Computed values

Within RPA@r2SCAN, KIBr2 (No. 166) is found to have a formation energy of -1.15 eV per atom. Within RPA@PBEsol, Co2AlSi (cobalt aluminum silicide) (No. 225) (ferromagnetic configuration) (remark: doubtful: it includes the strain energy of another functional's geometry) is found to have a formation energy of -0.42 eV per atom.